Calculated properties

β-Si3N4(0001) with 6.0 OH and 6.0 NH per nm², ordered monolayer of the silanetriol C11H26O4Si (O-H* + R-Si(OH)3 → O-Si(OH)2R* + H2O, R = 11-hydroxyundecyl), 4 molecules per nm², 2 per cell / rev-vdW-DF2 (remark: not checked against measurements; the silanes aren't cross-linked) / reaction energy per molecule relative to the uncoated surface and gas-phase molecules (negative = favorable): -1.21 eV / energy change per unit area on reaction of the gas with the uncoated surface (negative if energy is released): -4.9 eV/nm²
bare Au(111), ordered monolayer of the phosphonic acid C10H6F17O3P (R-PO(OH)2 → RPO3H* + ½ H2, R = 1H,1H,2H,2H-perfluorodecyl), 2.29 molecules per nm², 1 per cell / BEEF-vdW on rev-vdW-DF2 geometries (remark: not checked against measurements; without the herringbone reconstruction) / reaction energy per molecule relative to the uncoated surface and gas-phase molecules (negative = favorable): -0.80 eV / work function Φ of the uncoated substrate: 5.38 eV
bare Cu(111), ordered monolayer of the phosphonic acid C12H24F3O3P (R-PO(OH)2 → RPO3H* + ½ H2, R = 12,12,12-trifluorododecyl), 3.64 molecules per nm², 1 per cell / r²SCAN+rVV10 on rev-vdW-DF2 geometries (remark: not checked against measurements) / reaction energy per molecule relative to the uncoated surface and gas-phase molecules (negative = favorable): -2.64 eV / work function Φ of the uncoated substrate: 4.95 eV
bare W(110), ordered monolayer of the thiol C12H26S (R-SH → RS* + ½ H2, R = dodecyl), 3.54 molecules per nm², 1 per cell / rev-vdW-DF2 (remark: not checked against measurements) / reaction energy per molecule relative to the uncoated surface and gas-phase molecules (negative = favorable): -3.36 eV / energy change per unit area on reaction of the gas with the uncoated surface (negative if energy is released): -11.9 eV/nm² / work function Φ of the uncoated substrate: 5.06 eV
bare m-WO₃(001) surface, ordered monolayer of the thiol C8H18S (R-SH → RS* + H*, R = octyl, H* on a surface anion), Γ = 1.84 molecules nm⁻², 1/cell / optB88-vdW on rev-vdW-DF2 geometries (remark: not checked against measurements; protons moved, so the layer isn't quite the equation's product) / reaction energy per molecule relative to the uncoated surface and gas-phase molecules (negative = favorable): -1.80 eV
bare Mo(110), ordered monolayer of the amine C4H11N (R-NH2 → RNH2*, R = butyl), 3.58 molecules per nm², 1 per cell / rev-vdW-DF2 (remark: not checked against measurements) / reaction energy per molecule relative to the uncoated surface and gas-phase molecules (negative = favorable): -1.39 eV / energy change per unit area on reaction of the gas with the uncoated surface (negative if energy is released): -5.0 eV/nm² / work function Φ of the uncoated substrate: 4.86 eV
clean Rh(111), ordered monolayer of the thiol C12H26S (R-SH → RS* + ½ H2, R = dodecyl), Γ = 5.36 molecules nm⁻², 1/cell / r²SCAN+rVV10 on rev-vdW-DF2 geometries (remark: not checked against measurements) / reaction energy per molecule relative to the uncoated surface and gas-phase molecules (negative = favorable): -2.91 eV / work function Φ of the uncoated substrate: 5.25 eV
bare monoclinic HfO2(001), ordered monolayer of the alcohol C4H10O (R-OH → RO* + H*, R = butyl, H* on a surface anion), 2.53 molecules per nm², 2 per cell / r²SCAN+rVV10 on rev-vdW-DF2 geometries (remark: not checked against measurements) / reaction energy per molecule relative to the uncoated surface and gas-phase molecules (negative = favorable): -2.74 eV
adsorbate-free Cu₂O(111), ordered monolayer of the thiol C2H6S (R-SH → RS* + H*, R = ethyl, H* on a surface anion), Γ = 4.84 molecules nm⁻², 3/cell / optB88-vdW on rev-vdW-DF2 geometries (remark: not checked against measurements; a non-stoichiometric surface may be more stable; the molecules pull a cation off the surface, and may etch it) / reaction energy per molecule relative to the uncoated surface and gas-phase molecules (negative = favorable): -1.91 eV
Si(100)-(2×1), with one H on each dimer atom, ordered monolayer of the alkene C13H27N (Si-H* + R-CH=CH2 → Si-CH2CH2R*, R = 11-aminoundecyl), 3.38 molecules per nm², 2 per cell / BEEF-vdW on rev-vdW-DF2 geometries (remark: not checked against measurements) / reaction energy per molecule relative to the uncoated surface and gas-phase molecules (negative = favorable): -1.84 eV
hydroxylated α-Al2O3(0001), with 15.3 bridging OH per nm², ordered monolayer of the silanetriol C11H26O4Si (O-H* + R-Si(OH)3 → O-Si(OH)2R* + H2O, R = 11-hydroxyundecyl), 3.41 molecules per nm², 2 per cell / r²SCAN+rVV10 on rev-vdW-DF2 geometries (remark: not checked against measurements; the silanes aren't cross-linked) / reaction energy per molecule relative to the uncoated surface and gas-phase molecules (negative = favorable): -1.29 eV
clean Ru(0001), ordered monolayer of the phosphonic acid C12H11O3P (R-PO(OH)2 → RPO3H* + ½ H2, R = biphenyl-4-yl), Γ = 3.17 molecules nm⁻², 1/cell / BEEF-vdW on rev-vdW-DF2 geometries (remark: not checked against measurements) / reaction energy per molecule relative to the uncoated surface and gas-phase molecules (negative = favorable): -2.05 eV / work function Φ of the uncoated substrate: 5.23 eV
clean Co(0001), ordered monolayer of the thiol C8H18S (R-SH → RS* + ½ H2, R = octyl), Γ = 4.76 molecules nm⁻², 1/cell / r²SCAN+rVV10 on rev-vdW-DF2 geometries (remark: not checked against measurements) / reaction energy per molecule relative to the uncoated surface and gas-phase molecules (negative = favorable): -2.30 eV / work function Φ of the uncoated substrate: 5.12 eV
clean Ir(111), ordered monolayer of the thiol C8H18S (R-SH → RS* + ½ H2, R = octyl), Γ = 4.49 molecules nm⁻², 2/cell / optB88-vdW on rev-vdW-DF2 geometries (remark: not checked against measurements; a thicker slab probably binds a little more strongly) / reaction energy per molecule relative to the uncoated surface and gas-phase molecules (negative = favorable): -2.52 eV
bare Ag(111), ordered monolayer of the thiol C2H6S (R-SH → RS* + ½ H2, R = ethyl), 5.56 molecules per nm², 2 per cell / rev-vdW-DF2 (remark: not checked against measurements; without the metal adatoms that real thiolates bind) / reaction energy per molecule relative to the uncoated surface and gas-phase molecules (negative = favorable): -0.73 eV / energy change per unit area on reaction of the gas with the uncoated surface (negative if energy is released): -4.0 eV/nm²
clean Pt(111), ordered monolayer of the thiol C8H18S (R-SH → RS* + ½ H2, R = octyl), Γ = 3.75 molecules nm⁻², 1/cell / optB88-vdW on rev-vdW-DF2 geometries (remark: not checked against measurements) / reaction energy per molecule relative to the uncoated surface and gas-phase molecules (negative = favorable): -2.38 eV
adsorbate-free anatase TiO₂(101), ordered monolayer of the phosphonic acid C10H6F17O3P (R-PO(OH)2 → RPO3H* + H*, R = 1H,1H,2H,2H-perfluorodecyl, H* on a surface anion), Γ = 2.58 molecules nm⁻², 1/cell / r²SCAN+rVV10 on rev-vdW-DF2 geometries (remark: not checked against measurements) / reaction energy per molecule relative to the uncoated surface and gas-phase molecules (negative = favorable): -3.28 eV
adsorbate-free TiN(100), ordered monolayer of the alkyne C14H26 (R-C≡CH → RCC* + ½ H2, R = dodecyl), Γ = 3.2 molecules nm⁻², 2/cell / r²SCAN+rVV10 on rev-vdW-DF2 geometries (remark: not checked against measurements) / reaction energy per molecule relative to the uncoated surface and gas-phase molecules (negative = favorable): -1.51 eV / work function Φ of the uncoated substrate: 2.79 eV
bare m-ZrO₂(1̄11) surface, ordered monolayer of the thiol C6H6S (R-SH → RS* + H*, R = phenyl, H* on a surface anion), Γ = 4.51 molecules nm⁻², 2/cell / BEEF-vdW on rev-vdW-DF2 geometries (remark: not checked against measurements; protons moved, so the layer isn't quite the equation's product) / reaction energy per molecule relative to the uncoated surface and gas-phase molecules (negative = favorable): -0.78 eV
clean Ni(111), ordered monolayer of the thiol C4H10S (R-SH → RS* + ½ H2, R = butyl), Γ = 4.81 molecules nm⁻², 1/cell / optB88-vdW on rev-vdW-DF2 geometries (remark: not checked against measurements) / reaction energy per molecule relative to the uncoated surface and gas-phase molecules (negative = favorable): -2.02 eV
bare rutile SnO2(110), ordered monolayer of the thiol C8H18S (R-SH → RS* + H*, R = octyl, H* on a surface anion), Γ = 4.66 molecules nm⁻², 2/cell / rev-vdW-DF2 (remark: not checked against measurements; sensitive to the slab's thickness; the slab's gap closes, so charge may pass between its sides) / reaction energy per molecule relative to the uncoated surface and gas-phase molecules (negative = favorable): -1.84 eV / energy change per unit area on reaction of the gas with the uncoated surface (negative if energy is released): -8.6 eV/nm²